Crystal & Case & Method & Remark & Result \\
\hline
reaction Rh(CH2CHCHCH2)(Cp)* → Rh(Cp)* + CH2CHCHCH2* on Rh(111) precovered with 5.7 NH per nm² & in-plane cell area 1.57 nm² & rev-vdW-DF2 & the barrier may be too high, as the path starts above the reactants' lowest state; the saddle has no imaginary mode on a rigid slab; DFT didn't follow the whole path & TS Rh···C distance (bond cleavage) 2.12 Å; Q$_{ads}$^TS (Bader, net) -0.32 e; ZPE difference between transition state and initial state -0.03 eV \\
the reaction Rh(CH2CHCH2)(CH2CHCH)* → Rh(CH2CHCH2)* + CH2CHCH* on Al/Rh-terminated RhAl(110) precovered with 11.9 Al per nm² & 1.01 nm² cell & rev-vdW-DF2 & DFT didn't follow the whole path & TS Rh···C distance (bond cleavage) 2.97 Å; ν$_{imag}$ of the transition state (magnitude, slab frozen) 35 cm⁻¹; Q$_{ads}$^TS (Bader, net) -4.09 e; ZPE difference between transition state and initial state -0.05 eV \\